DFT results

compound	system	functional	remark	log10 of the rate of crossing the barrier in s⁻¹ (from the gas at 1 Torr, per free site, 25 °C)	log10 of the rate of crossing the barrier in s⁻¹ (from the gas at 1 Torr, per free site, 250 °C)	log10 of the rate of crossing the barrier in s⁻¹ (from the gas at 1 Torr, per free site, 600 °C)	log10 of the rate constant of crossing the barrier in s⁻¹ (from the adsorbed state, 25 °C)	log10 of the rate constant of crossing the barrier in s⁻¹ (from the adsorbed state, 250 °C)	log10 of the rate constant of crossing the barrier in s⁻¹ (from the adsorbed state, 600 °C)
Si(100)-(2×1), with one Cl on each dimer atom	etch step (*Si)2(*SiCl)SiCl + H2O(g) → (*Si)2(*SiCl)Si(OH) + HCl(g) (H2O replacing Cl), 1.18 nm² cell	transition-state theory on HSE06-D3(BJ)//r2SCAN+rVV10 with a ωB97M-V cluster correction	r2SCAN+rVV10 missed its lab check on barriers	-7.2	-3.4	-1.2	-1.7	4.1	7.1